DFT results

r2SCAN ΔSCF on r2SCAN+rVV10 geometries run on Ir(111), with a quarter layer of O in fcc hollows (2×2), surface Ir atom (bonded to H and 9 Ir, and to Si of the adsorbate; 1.1 Å below the adsorbate-free surface's top heavy atom) beside reacted SiH2(NMe2)2 (split into C4H12N2Si (on Ir and O), H (on O) and H (on Ir)), coverage 0.98 per nm² (remark: its lab check passed, but had no case like this; other products may be lower) finished: binding energy of the Ir 4f7/2 photoemission line (zero at the Fermi level, calibrated using one measured line) = 60.44 eV, ΔBE(Ir 4f7/2) vs. the substrate peak = -0.36 eV, Ir 4f7/2 initial-state shift vs. the substrate line = -0.64 eV, Ir 4f7/2 core-level shift from the substrate line (final-state part only) = 0.28 eV